According to r²SCAN, Ar bound to the Si vacancy in Ni3Si (Pm-3m, cubic) (Ar next to 12 Ni) (remark: not checked against measurements; the lowest interstitial has a host atom off its site, which may take a high barrier to reach; in the undisturbed crystal it would dissolve less, bind to vacancies more strongly and perhaps move faster; the small cell strains the interstitial, raising its energy) has a binding energy of interstitial Ar to the vacancy (positive if they attract, without zero-point energy) of 6.57 eV and a binding energy of interstitial Ar to the vacancy (positive if they attract, with zero-point energy) of 6.58 eV. At the r²SCAN level, P-4m2 InAlP2 doped with 3.4×10^20 cm^-3 Te on P sites (1.56% substitution) (ordered alloy, periodic array of neutral dopants, at the undoped r2SCAN lattice) (remark: the same calculation in HSE06 missed its lab check) shows a change from spin-orbit coupling in the optical effective mass (undoped host with as many electrons in rigid bands) of 2 %. At the HSE06 level, a tungsten dopant on a cadmium site in zinc blende CdTe (in its lowest form at each charge) (remark: not checked against measurements) shows an isotropic principal value of the elastic dipole (positive if it expands the crystal) (charge +2, Fermi level at the valence band top) of 1.8 eV. According to PBEsol on rescaled r2SCAN geometries, a free-standing 0.81 nm thick (101) film of Al3Hf (I4/mmm) (D022 structure, 9 atomic layers, both faces Al-terminated and cut 0.90 Å above the next Al layer, 300 K, current along [010]) (remark: not checked against measurements; partly reconstructed from the ideal cut) has a ballistic conductance per width (Fermi level shifted by -0.2 eV) of 5.13 G₀/nm, a ballistic conductance per width (Fermi level shifted by -0.1 eV) of 3.97 G₀/nm, a ballistic conductance per width (Fermi level shifted by +0.1 eV) of 3.60 G₀/nm and a ballistic conductance per width (Fermi level shifted by +0.2 eV) of 4.13 G₀/nm. According to RPBE//r2SCAN+rVV10, the etch step *TaOCl2 + *Cl → TaOCl3(g) (the Ta is an adatom, and takes Cl from the terrace) on Ta(110) with 3.3×10¹⁴ cm⁻² Cl adsorbed on the terrace (1.23 nm² cell) (remark: not checked against measurements) has an activation barrier of 0.67 eV, a reverse barrier (from an intermediate) of 0.08 eV and an overall barrier (largest rise from any state to a later one, desorption included) of 2.31 eV. According to PBEsol, Pca2₁ Hf0.5Zr0.5O2 ((011) film at 0% biaxial strain, one quasi-random Hf16Zr16O64 cell, uniform polarization reversal through the tetragonal structure) (remark: the same calculation in r2SCAN+rVV10 missed its lab check; real films switch at far lower fields) has an intrinsic coercive field from the path's steepest slope (forward) of 13.9 MV/cm and an intrinsic coercive field from the path's steepest slope (backward) of 13.9 MV/cm. According to HSE06, V_Ga near the HfO2/GaAs(110) interface (3.3 Å into the GaAs from interface 2, the lower (110) face of GaAs against HfO2, at a site bonded to 4 As, Fermi level at the VBM of GaAs, against α-Ga) (remark: one site in one model; a hybrid's energy for a metal is a doubtful reference; not checked against measurements) has a formation energy (charge 0) of 3.68 eV, a formation energy (charge -2) of 4.15 eV and a formation energy (charge -3) of 4.80 eV. At the ωB97X-D3(BJ) level, the gas-phase TS for protolytic formation of Nb(HCOO)(CH3)3Cl from Nb(CH3)3Cl2 and HCOOH with release of HCl (singlet path) shows a magnitude of the imaginary frequency of 231 cm-1 and a total Hirshfeld charge on the first reactant's atoms of 0.05 e.